At the r²SCAN level, an In atom (bonded to 5 O at 2.04 to 2.56 Å) in amorphous In-Zn-O with In:Zn = 5:1 (defect-free, melt-quenched sample 1) (remark: such values missed their lab check, which had only other elements; a learned potential made the glass) shows a quadrupole coupling C_Q of ¹¹⁵In of 342 MHz and a field-gradient asymmetry η of 0.30.
At the PW6B95-D3(BJ)//ωB97X-D3(BJ) level, gaseous Mo(OHCH2O)(OH)I2 (remark: the singlet is spin-contaminated, so the true gap may be twice this) shows an energy of the singlet relative to the triplet of 34.6 kJ/mol.
At the rev-vdW-DF2 level, an ordered monolayer of the silanetriol C12H28O3Si (O-H* + R-Si(OH)3 → O-Si(OH)2R* + H2O, R = dodecyl) on 4H-SiC(0001), with one OH on each top Si atom (4.07 molecules/nm², 1 per cell) (remark: this kind of calculation missed its lab check; on the hexagonally stacked one of this polytype's two terraces; such tilts were far too large; the silanes aren't cross-linked) shows a tilt of the tails from the surface normal of 44 degrees.
According to rev-vdW-DF2 on r2SCAN+rVV10 geometries, one He atom in 7 at.% F-doped silica glass (SiOF) modeled as Si36F8O68 (passing through a ring of 11 Si and 11 O at one periodic cell's bottleneck, centred 2.21 Å from the nearest atom of the undisturbed structure, closest contact 2.42 Å between He of the gas and O of the glass) (remark: not checked against measurements; the glass is a bond-switching model) has a barrier to permeation (highest point of the easiest path through the glass, relative to the free gas) of 0.16 eV and a barrier to diffusion (highest point of the easiest path through the glass, relative to the lowest site) of 0.22 eV.
At the PBEsol on rescaled r2SCAN geometries level, decohesion between adjacent (110) planes in tetragonal WSi2 (I4/mmm, #139) (C11b structure, cleaved between layers 2.27 Å apart, both surfaces terminated by W and Si) (remark: not checked against measurements) shows a relaxed work of separation (both faces together, in the 1×1 cell) of 5.12 J/m², a rigid work of separation (both faces together, unrelaxed) of 5.39 J/m² and a peak traction (in rigid separation, estimated at r2SCAN's peak opening) of 39.9 GPa.
According to r²SCAN, a Si dangling bond (backed by two Si and one O) near the interface of Al2O3/SiO2 on Si(001) (0.5 Å into the Si from interface 4, the lower (001) face of Si against SiO2) (remark: one site in one model; shallow levels aren't counted) has a stable charge with the Fermi level at the VBM of Si of 1 e and a stable charge with the Fermi level at the CBM of Si of 0.00 e.
According to RPBE//rev-vdW-DF2, SiH3 adsorbed on the Ru(0001) surface precovered with 11.8 × 10^14 O atoms/cm² (slab cell with a surface area of 1.02 nm²) (remark: the same calculation in rev-vdW-DF2 missed its lab check on clean surfaces) has a formation energy (against SiH4(g) and H2(g)) of -0.11 eV and a change in adsorption energy from the clean surface (positive if weaker) of 1.85 eV.
According to r²SCAN, a Zn atom (bonded to 4 O; 3.09 Å from the defect) at interstitial H (charge -1; as a hydroxyl; nearest metals Ga at 2.4 Å, In at 2.5 Å, Zn at 2.7 Å, In at 2.9 Å and In at 3.0 Å) in amorphous InGaZnO4 with a low mass density of 4.75 g cm⁻³ (remark: not checked against measurements; a learned potential made the glass; metals trap two of the electrons, and in HSE06 such forms are almost never as stable as charge +1; without the cell's charged background, about 0.2 eV higher per unit of positive charge; with the core hole its sign may differ) has an initial-state Zn 1s binding-energy shift (relative to its element's mean in the defect-free film) of -0.54 eV and an initial-state Zn 1s binding-energy shift (relative to the same atom without the defect) of -0.67 eV.